Simulation summary

## film of Ti6O(0001) on ruthenium aluminide (111)
r2SCAN+rVV10 results
work of separation per unit area: 6.13 J m-2
minimum interfacial distance: 2.36 Å
work function difference (film minus the substrate): 0.45 eV

## film of barium orthoplumbate (001) on silver thiophosphate (100)
r2SCAN+rVV10 results
work of separation per unit area: 0.69 J m-2
minimum interfacial distance: 2.02 Å
interfacial dipole: -1.70 eV

## film of yttrium oxyorthogermanate (10-1) on vanadium pentoxide (001)
r2SCAN+rVV10 results
work of separation per unit area: 0.35 J m-2
minimum interfacial distance: 2.50 Å
interfacial dipole: 0.00 eV

## film of cadmium oxide (100) on potassium niobate (010)
r2SCAN+rVV10 results
work of separation per unit area: 0.93 J m-2
minimum interfacial distance: 1.95 Å
interfacial dipole: -1.24 eV

## R-3c Cr2O3(01-12) on Fm-3m HfO2(110)
r2SCAN+rVV10 results
work of separation per unit area: 2.16 J m-2
minimum interfacial distance: 1.93 Å
interfacial dipole: 0.56 eV

## film of CaZn2P2(10-11) on copper aluminum disulfide (101)
r2SCAN+rVV10 results
work of separation per unit area: 0.64 J m-2
minimum interfacial distance: 2.24 Å
interfacial dipole: -0.64 eV

## film of aluminum fluoride (01-12) on hexagonal gallium nitride (10-10)
r2SCAN+rVV10 results
work of separation per unit area: 0.99 J m-2
minimum interfacial distance: 1.91 Å
interfacial dipole: 1.70 eV

## film of molybdenum phosphide (10-11) on Nb21S8(100)
r2SCAN+rVV10 results
work of separation per unit area: 3.84 J m-2
minimum interfacial distance: 2.43 Å
work function difference (film minus the substrate): 0.30 eV

## film of ThGe(100) on silver indium selenide (110)
r2SCAN+rVV10 results
remark: this method failed a lab check: work of separation
work of separation per unit area: 1.23 J m-2

## P6/mmm SrAg5(10-10) on P4/mmm FePt(101)
r2SCAN+rVV10 results
work of separation per unit area: 2.31 J m-2
minimum interfacial distance: 2.66 Å
work function difference (film minus the substrate): -0.67 eV

## film of barium antimonate (11-20) on lithium iodide (100)
r2SCAN+rVV10 results
work of separation per unit area: 0.64 J m-2
minimum interfacial distance: 1.87 Å
interfacial dipole: -0.65 eV

## P4/mmm NbIr(101) on Cmc21 Si2N2O(010)
r2SCAN+rVV10 results
remark: this method failed a lab check: work of separation
work of separation per unit area: 3.47 J m-2

## film of cadmium silicon arsenide (101) on lead selenide (100)
r2SCAN+rVV10 results
work of separation per unit area: 0.34 J m-2
minimum interfacial distance: 2.75 Å
interfacial dipole: 0.20 eV

## P63/mmc Zr(0001) on R-3m RbLuO2(0001)
r2SCAN+rVV10 results
remark: this method failed a lab check: work of separation
work of separation per unit area: 0.36 J m-2

## Cmcm HfSi2(021) on Fm-3m CoSi2(110)
r2SCAN+rVV10 results
work of separation per unit area: 2.90 J m-2
minimum interfacial distance: 2.15 Å
work function difference (film minus the substrate): -0.12 eV

## film of thorium monoselenide (100) on Na3OCl(100)
r2SCAN+rVV10 results
remark: this method failed a lab check: work of separation
work of separation per unit area: 1.40 J m-2